Calculated properties

We ran RPBE + Boltzmann transport with electron-phonon scattering on In₃La [Pm3̄m] (remark: the same calculation in r2SCAN missed its lab check) and found that its phonon contribution to the electrical resistivity at 295 K is 19.7 micro-ohm cm and its phonon-limited electron mean free path at 295 K, calculated as ρλ divided by the phonon-limited resistivity is 6.57 nm. We ran RPBE + Boltzmann transport with electron-phonon scattering on Al₂PdLi [Fm3̄m] (remark: the same calculation in r2SCAN missed its lab check) and found that its phonon contribution to the electrical resistivity at 295 K is 6.49 micro-ohm cm and its phonon-limited electron mean free path at 295 K, calculated as ρλ divided by the phonon-limited resistivity is 17.0 nm. We ran PBEsol + Boltzmann transport on D022 VNi3 [I4/mmm] (remark: the same calculation in r2SCAN missed its lab check) and found that its phonon-limited electrical resistivity along a at 295 K is 13.9 micro-ohm cm, its phonon-limited electrical resistivity along c at 295 K is 13.3 micro-ohm cm and its average electrical resistivity over crystal directions at 295 K, phonon scattering only is 13.7 micro-ohm cm. We ran PBEsol + Boltzmann transport with electron-phonon scattering on GaPdLi₂ [F4̄3m] (remark: the same calculation in r2SCAN missed its lab check) and found that its phonon contribution to the electrical resistivity at 295 K is 8.27 micro-ohm cm and its phonon-limited electron mean free path at 295 K, calculated as ρλ divided by the phonon-limited resistivity is 9.88 nm. We ran r2SCAN + Boltzmann transport with electron-phonon scattering on Cd₃Y [Fm3̄m] (remark: this method missed its lab check) and found that its phonon contribution to the electrical resistivity at 295 K is 14.5 micro-ohm cm and its phonon-limited electron mean free path at 295 K, calculated as ρλ divided by the phonon-limited resistivity is 10.7 nm. When CsCl-type CdLu [Pm3̄m] is calculated with r2SCAN + Boltzmann transport with electron-phonon scattering (remark: this method missed its lab check), the phonon contribution to the electrical resistivity at 295 K is 15.5 micro-ohm cm and the phonon-limited electron mean free path at 295 K, calculated as ρλ divided by the phonon-limited resistivity is 7.83 nm. We ran r2SCAN + Boltzmann transport on Cu₂YSi₂ [I4/mmm] (remark: this method missed its lab check) and found that its phonon-limited electrical resistivity along a at 295 K is 10.0 micro-ohm cm, its phonon-limited electrical resistivity along c at 295 K is 9.69 micro-ohm cm and its average electrical resistivity over crystal directions at 295 K, phonon scattering only is 9.89 micro-ohm cm. When PdBaAs [P6̄m2] is calculated with RPBE + Boltzmann transport with electron-phonon scattering (remark: the same calculation in r2SCAN missed its lab check; without dispersion, so weakly bound layers or chains may lie too far apart), the phonon-limited electrical resistivity along a at 295 K is 24.9 micro-ohm cm, the phonon-limited electrical resistivity along c at 295 K is 403 micro-ohm cm, the phonon-limited resistivity 3/Tr(σ) at 295 K is 36.2 micro-ohm cm and the phonon-limited electron mean free path at 295 K, calculated as ρλ divided by the phonon-limited resistivity is 4.30 nm. We ran RPBE + Boltzmann transport on Rh₂CaGe₂ [I4/mmm] (remark: the same calculation in r2SCAN missed its lab check) and found that its phonon-limited electrical resistivity along a at 295 K is 18.6 micro-ohm cm, its phonon-limited electrical resistivity along c at 295 K is 10.3 micro-ohm cm and its average electrical resistivity over crystal directions at 295 K, phonon scattering only is 14.6 micro-ohm cm. We ran RPBE + Boltzmann transport with electron-phonon scattering on cubic titanium(IV) carbide (remark: the same calculation in r2SCAN missed its lab check) and found that its phonon contribution to the electrical resistivity at 295 K is 13.7 micro-ohm cm and its phonon-limited electron mean free path at 295 K, calculated as ρλ divided by the phonon-limited resistivity is 17.1 nm. We ran PBEsol + Boltzmann transport on Au₂Y [I4/mmm] (remark: the same calculation in r2SCAN missed its lab check) and found that its phonon-limited electrical resistivity along a at 295 K is 10.9 micro-ohm cm, its phonon-limited electrical resistivity along c at 295 K is 8.84 micro-ohm cm and its average electrical resistivity over crystal directions at 295 K, phonon scattering only is 10.1 micro-ohm cm. We ran r2SCAN + Boltzmann transport with electron-phonon scattering on PbCdLi₂ [Fm3̄m] (remark: this method missed its lab check) and found that its phonon contribution to the electrical resistivity at 295 K is 18.9 micro-ohm cm and its phonon-limited electron mean free path at 295 K, calculated as ρλ divided by the phonon-limited resistivity is 6.09 nm. We ran r2SCAN + Boltzmann transport on hcp osmium and found that its phonon-limited electrical resistivity along a at 295 K is 8.43 micro-ohm cm, its phonon-limited electrical resistivity along c at 295 K is 5.64 micro-ohm cm and its average electrical resistivity over crystal directions at 295 K, phonon scattering only is 7.24 micro-ohm cm. When GaPtLi₂ [F4̄3m] is calculated with RPBE + Boltzmann transport (remark: the same calculation in r2SCAN missed its lab check), the phonon contribution to the electrical resistivity at 295 K is 9.73 micro-ohm cm, the phonon contribution to the electrical resistivity at 373 K is 12.5 micro-ohm cm and the phonon contribution to the electrical resistivity at 673 K is 23.0 micro-ohm cm. When β-Pd₃Mg [Pm3̄m] is calculated with RPBE + Boltzmann transport (remark: the same calculation in r2SCAN missed its lab check), the phonon contribution to the electrical resistivity at 295 K is 9.36 micro-ohm cm, the phonon contribution to the electrical resistivity at 373 K is 11.9 micro-ohm cm and the phonon contribution to the electrical resistivity at 673 K is 20.9 micro-ohm cm. When InPd₅P [P4/mmm] is calculated with r2SCAN + Boltzmann transport with electron-phonon scattering (remark: this method missed its lab check), the phonon-limited electrical resistivity along a at 295 K is 15.2 micro-ohm cm, the phonon-limited electrical resistivity along c at 295 K is 9.48 micro-ohm cm, the phonon-limited resistivity 3/Tr(σ) at 295 K is 12.6 micro-ohm cm and the phonon-limited electron mean free path at 295 K, calculated as ρλ divided by the phonon-limited resistivity is 23.7 nm. When CoMo₂B₂ [Immm] is calculated with r2SCAN + Boltzmann transport (remark: this method missed its lab check), the phonon-limited electrical resistivity along a at 295 K is 20.3 micro-ohm cm, the electrical resistivity due to phonon scattering at 295 K, current along b is 15.9 micro-ohm cm, the phonon-limited electrical resistivity along c at 295 K is 26.9 micro-ohm cm and the average electrical resistivity over crystal directions at 295 K, phonon scattering only is 20.1 micro-ohm cm. We ran r2SCAN+SOC + Boltzmann transport on D019 Rh₃Mo (remark: the same calculation in r2SCAN missed its lab check) and found that its phonon-limited electrical resistivity along a at 295 K is 20.6 micro-ohm cm, its phonon-limited electrical resistivity along c at 295 K is 20.1 micro-ohm cm and its average electrical resistivity over crystal directions at 295 K, phonon scattering only is 20.4 micro-ohm cm. When MgAg2Zn [Fm-3m] is calculated with RPBE + Boltzmann transport (remark: the same calculation in r2SCAN missed its lab check), the phonon contribution to the electrical resistivity at 295 K is 5.68 micro-ohm cm, the phonon contribution to the electrical resistivity at 373 K is 7.23 micro-ohm cm and the phonon contribution to the electrical resistivity at 673 K is 13.2 micro-ohm cm. When Li2IrIn [F-43m] is calculated with r2SCAN+SOC + Boltzmann transport (remark: the same calculation in r2SCAN missed its lab check), the phonon contribution to the electrical resistivity at 295 K is 9.17 micro-ohm cm, the phonon contribution to the electrical resistivity at 373 K is 11.9 micro-ohm cm and the phonon contribution to the electrical resistivity at 673 K is 22.1 micro-ohm cm. We ran r2SCAN + Boltzmann transport with electron-phonon scattering on Heusler InAg₂Sc (remark: this method missed its lab check) and found that its phonon contribution to the electrical resistivity at 295 K is 19.6 micro-ohm cm and its phonon-limited electron mean free path at 295 K, calculated as ρλ divided by the phonon-limited resistivity is 7.84 nm. When anti-CdI2-type dititanium monoxide is calculated with r2SCAN + Boltzmann transport with electron-phonon scattering (remark: this method missed its lab check), the phonon-limited electrical resistivity along a at 295 K is 27.2 micro-ohm cm, the phonon-limited electrical resistivity along c at 295 K is 12.2 micro-ohm cm, the phonon-limited resistivity 3/Tr(σ) at 295 K is 19.3 micro-ohm cm and the phonon-limited electron mean free path at 295 K, calculated as ρλ divided by the phonon-limited resistivity is 8.15 nm. When CuNi₂Ti [Pmmn] (b > c > a) is calculated with r2SCAN + Boltzmann transport with electron-phonon scattering (remark: this method missed its lab check), the phonon-limited electrical resistivity along a at 295 K is 10.3 micro-ohm cm, the electrical resistivity due to phonon scattering at 295 K, current along b is 12.4 micro-ohm cm, the phonon-limited electrical resistivity along c at 295 K is 27.8 micro-ohm cm, the phonon-limited resistivity 3/Tr(σ) at 295 K is 14.0 micro-ohm cm and the phonon-limited electron mean free path at 295 K, calculated as ρλ divided by the phonon-limited resistivity is 8.26 nm. When Hg₂Rh [P4/mmm] is calculated with PBEsol + Boltzmann transport with electron-phonon scattering (remark: the same calculation in r2SCAN missed its lab check; may not be converged), the phonon-limited electrical resistivity along a at 295 K is 4.10 micro-ohm cm, the phonon-limited electrical resistivity along c at 295 K is 7.21 micro-ohm cm, the phonon-limited resistivity 3/Tr(σ) at 295 K is 4.79 micro-ohm cm and the phonon-limited electron mean free path at 295 K, calculated as ρλ divided by the phonon-limited resistivity is 29.9 nm.